Simulation summary

YPt2Ge in P63/mmc by r²SCAN -> average DOS within approximately ±0.4 eV of the Fermi level 0.388 states/eV per atom
monoclinic KRbGd2Se2S2 in No. 10, 1:1 superlattice by HSE06 -> largest on-site spin moment 7.021 μB
orthorhombic TaMoCoRh in No. 47 by HSE06 -> mean atomic volume 14.0 Å^3/atom
HgSbAs in R3m by HSE06 -> calculated band gap 0.00 eV
hexagonal NbSe in No. 187 by TPSS -> average DOS within approximately ±0.4 eV of the Fermi level 0.684 states/eV per atom
tetragonal SiSe2 in No. 122 by PET-MAD-S 1.6 (machine-learned potential) -> polycrystalline shear modulus in the Voigt-Reuss-Hill approximation 17.99 GPa, Hill-averaged Young's modulus 44.00 GPa, stiffness matrix element C11 49.06 GPa, stiffness matrix element C12 1.66 GPa, stiffness matrix element C13 25.38 GPa, stiffness matrix element C33 45.37 GPa
cubic Ag3Pt in No. 221 by RPA@r2SCAN -> E_f 0.01 eV/atom
hexagonal Ba2Co3Rh3Pb4 in No. 191, 1:1 superlattice by BLYP (remark: doubtful) -> net magnetization 0.00 μB per atom
monoclinic Sc4SnGeS2 in No. 10, 1:1 superlattice by PBEsol -> mean Ge–neighbor distance (6 nearest neighbors) 2.849 Å, mean Sn–neighbor distance (6 nearest neighbors) 2.908 Å
tetragonal Hf2Ti2Fe3Ir in No. 99, 2:2 superlattice by PBEsol -> mean atomic volume 14.2 Å^3/atom
monoclinic SiGeO4 in No. 4, 4:4 superlattice by HSE06 -> electron effective mass m* 0.70 m_e
orthorhombic Ba4Sr6PdPt in No. 47, 1:1 superlattice by r²SCAN -> E_f -0.29 eV/atom